Computed values

Cs2SrSn2Se4 (C2/m), (010) surface, 8.5 Å film | HSE06 (remark: doubtful: the cells may differ in a second way, such as a distortion that only some of them made, so their differences needn't come from the stated change) | calculated E$_{g}$ (direct): 1.906 eV
TiAlV$_{2}$C$_{4}$ (P$\bar{1}$, #2), neutral missing C atom (next to 2 Al, 1 Ti and 3 V), 32 atoms per supercell | HSE06 | density of electronic states g(E) within roughly 0.4 eV on either side of the Fermi level: 0.253 states/eV per atom
Y$_{3}$Co$_{2}$Al$_{9}$ (Immm, #71), neutral interstitial C, 28-atom cell, chemical potentials of the pure elements | HSE06 (remark: doubtful: it includes the strain energy of another functional's geometry) | formation energy E$_{f}$: 0.26 eV
TiTaO4 (P21/c), (001) surface, 10.1 Å film | r2SCAN | maximum local spin moment: 0.684 μB